Calculated properties

r²SCAN ΔSCF on r²SCAN+rVV10 geometries run on bare m-ZrO₂(1̄11) surface, S atom (in F3S; bonded to 3 F, and to O of the surface) of reacted SF4 (split into F3S (on O and Zr) and F (on Zr)), surface concentration Γ = 0.75 nm⁻² (remark: not checked against measurements; other products may be lower) finished: S 2p3/2 initial-state shift vs. S bound to 4 F in SF₄(g) = -0.72 eV